Calculated properties

Task: estimate the r2SCAN+rVV10 result for trigonal PtSn2HfS8 [P3m1, no. 156] (under biaxial strain of +2.4% in the (0001) plane).
Answer: strong-absorption edge at α = 10 × 10⁴ cm⁻¹ 1.983 eV, reflectivity at 589 nm 34.20 %, index of refraction n for 589 nm light 3.672, Im(ñ) at 589 nm 0.704, index of refraction n for 193 nm light 2.288 and Im(ñ) at 193 nm 1.836

Q: What does HSE06 give for Ag2HgSnS2Se2 [C2]?
A: The strong-absorption edge at α = 10 × 10⁴ cm⁻¹ is 2.005 eV, the reflectivity at 589 nm is 26.93 %, the index of refraction n for 589 nm light is 3.043, the Im(ñ) at 589 nm is 0.559, the index of refraction n for 193 nm light is 2.264 and the Im(ñ) at 193 nm is 1.401.

Task: estimate the PBE0 result for Zn2LiGaSe4 [Amm2].
Answer: strong-absorption edge at α = 10 × 10⁴ cm⁻¹ 3.850 eV, reflectivity at 589 nm 17.95 %, index of refraction n for 589 nm light 2.470, Im(ñ) at 589 nm 0.024, index of refraction n for 193 nm light 2.864 and Im(ñ) at 193 nm 1.420

Task: estimate the r²SCAN result for PbCdSe2 [Pmc21].
Answer: strong-absorption edge at α = 10 × 10⁴ cm⁻¹ 2.484 eV, reflectivity at 589 nm 28.21 %, index of refraction n for 589 nm light 3.264, Im(ñ) at 589 nm 0.081, index of refraction n for 193 nm light 1.563 and Im(ñ) at 193 nm 1.639